Computed values

1. Ba2CrO3Cl (P4/nmm): r2SCAN with spin–orbit coupling magnetocrystalline anisotropy K -0.042 MJ/m³, E_MCA -0.033 meV per magnetic atom
2. Y2BiFeO7 (Imma): r2SCAN with spin–orbit coupling magnetocrystalline anisotropy K 0.13 MJ/m³, E_MCA 0.11 meV per magnetic atom
3. Cr2Ni5Rh (Immm): r2SCAN with spin–orbit coupling magnetocrystalline anisotropy K 0.12 MJ/m³, E_MCA 0.0097 meV per magnetic atom
4. K2MnSe2 (Ibam): r2SCAN with spin–orbit coupling magnetocrystalline anisotropy K 0.0035 MJ/m³, E_MCA 0.0032 meV per magnetic atom
5. KNaGdNbO5 (P4/nmm): r2SCAN with spin–orbit coupling magnetocrystalline anisotropy K -0.13 MJ/m³, E_MCA -0.11 meV per magnetic atom
6. Ni3VSe2S2 (Cmm2): r2SCAN with spin–orbit coupling magnetocrystalline anisotropy K 0.12 MJ/m³, E_MCA 0.037 meV per magnetic atom, anisotropy field 1.3 T, κ (magnetic hardness) 1.70, theoretical (BH)_max 10 kJ/m³
7. Zn2GaCr3Se8 (R-3m): r2SCAN with spin–orbit coupling magnetocrystalline anisotropy K -0.097 MJ/m³, E_MCA -0.060 meV per magnetic atom
8. Nb3MnGa2C2 (P3m1): r2SCAN with spin–orbit coupling magnetocrystalline anisotropy K 0.41 MJ/m³, E_MCA 0.28 meV per magnetic atom, anisotropy field 3.2 T, κ (magnetic hardness) 2.25, theoretical (BH)_max 20 kJ/m³
9. CoPd2 (I4/mmm): r2SCAN with spin–orbit coupling magnetocrystalline anisotropy K 2.15 MJ/m³, E_MCA 0.56 meV per magnetic atom, anisotropy field 7.0 T, κ (magnetic hardness) 2.12, theoretical (BH)_max 120 kJ/m³
10. V4FeRh (P4/mmm): r2SCAN with spin–orbit coupling magnetocrystalline anisotropy K -0.33 MJ/m³, E_MCA -0.032 meV per magnetic atom
11. RhPd12Cu3 (P4/mmm): r2SCAN with spin–orbit coupling magnetocrystalline anisotropy K -0.37 MJ/m³, E_MCA -0.53 meV per magnetic atom
12. Fe2RhAl4 (P2/m): r2SCAN with spin–orbit coupling magnetocrystalline anisotropy K 0.12 MJ/m³, E_MCA 0.038 meV per magnetic atom
13. Zr2TiBi (P4/mmm): r2SCAN with spin–orbit coupling magnetocrystalline anisotropy K 0.084 MJ/m³, E_MCA 0.047 meV per magnetic atom
14. Mn2Pd9Sb (P4/mmm): r2SCAN with spin–orbit coupling magnetocrystalline anisotropy K -0.12 MJ/m³, E_MCA -0.071 meV per magnetic atom
15. Na2Ni2TiS4 (C2/m): r2SCAN with spin–orbit coupling magnetocrystalline anisotropy K 0.23 MJ/m³, E_MCA 0.11 meV per magnetic atom
16. YCo2Zn4 (I4/mmm): r2SCAN with spin–orbit coupling magnetocrystalline anisotropy K 0.38 MJ/m³, E_MCA 0.12 meV per magnetic atom